Q: What does GW (G0W0 from PBEsol) give for AlInN$_2$ [R$\bar{3}$m] (cell parameters taken from ScInN$_2$)?
A: The calculated E$_g$ (direct) is 1.736 eV.
Measurements on Al0.5In0.5N (alloy, wurtzite, P63mc) find an optical gap of 2.56 eV (film, sputtered on sapphire, degenerate n-type 10^20-10^21 cm-3, Burstein-Moss shifted).

Q: What does HSE06@PBE give for Li8PbO6 [R-3] (+2.25% shear strain between [1-100] and [0001])?
A: The calculated E$_g$ (direct) is 4.201 eV.

Q: What does MACE-MPA-0 (machine-learned potential) give for zinc-blende SiGe?
A: The VRH shear modulus G is 42.90 GPa, the isotropic Young's modulus in the Voigt–Reuss–Hill (VRH) scheme is 108.2 GPa and the relative total energy (Pmna phase taken as zero) is 23.91 meV/atom.

Q: What does revPBE+D3 give for SrSnO3 [Imma] (-4.5% biaxial strain in the (001) plane) (remark: without LO-TO splitting)?
A: The top zone-centre optical mode is 757 cm-1.

Q: What does WC give for a freestanding sheet of ZrSnSe$_4$ (cell parameters taken from TiSnSe$_4$)?
A: The E$_{vac}$ − E$_F$ is 5.62 eV.

Q: What does MACE-MPA-0 (machine-learned potential) give for MgSnAs$_2$ [Ima2]?
A: The mean atomic volume is 35.4 Å^3/atom.

Task: estimate the PET-OMat-S (machine-learned potential) result for Hf3Zr2C4N [Cm] (-3% biaxial strain in the (100) plane, other dimensions held).
Answer: strain energy per atom 43.06 meV/atom and average of the two in-plane principal stresses (tension taken as positive) -19.61 GPa

Q: What does GGA-PBEsol give for Sc$_4$TiN$_4$P [Cm] (-4.5% (100) biaxial strain)?
A: The near-Fermi-level density of states (DOS, window half-width ≈ 0.2 eV) is 0.206 states/eV per atom, the strain energy per atom is 62.95 meV/atom and the average of the two in-plane principal stresses (tension taken as positive) is -19.02 GPa.

Q: What does BLYP+D3(BJ) give for SiO2 [I41/amd]?
A: The relative total energy (P1 phase taken as zero) is -22.31 meV/atom.

Task: estimate the GGA-PBEsol result for AlTaO4 [I41md].
Answer: formation energy per atom -2.97 eV atom⁻¹

Q: What does MACE-MPA-0 (machine-learned potential) give for Zr$_2$Te$_3$ [R$\bar{3}$]?
A: The mean atomic volume is 28.7 Å^3/atom.

Task: estimate the SevenNet-0 (machine-learned potential) result for HfZr3S8 [Amm2].
Answer: bulk elastic modulus 116 GPa

Task: estimate the SevenNet-0 (machine-learned potential) result for Sn$_2$ZnTe$_3$ [P$\bar{3}$m1].
Answer: C$_{11}$ 37.73 GPa, C$_{12}$ 50.20 GPa, C$_{13}$ 35.25 GPa, C$_{33}$ 65.74 GPa and C$_{44}$ 7.35 GPa

Q: What does GGA-PBEsol give for PdPtTe2 [Pmmm] (+3% uniaxial strain along [001])?
A: The ⟨ε$_⊥$⟩ is -1.896 %.

Q: What does DFT-LDA give for Mg5ZnSe6 [R3]?
A: The calculated bandgap energy is 2.29 eV.

Task: estimate the GGA-PBEsol result for Mn3ZnF8 [P-42m] (+2.4% uniaxial strain along [001]).
Answer: calculated bandgap energy 1.66 eV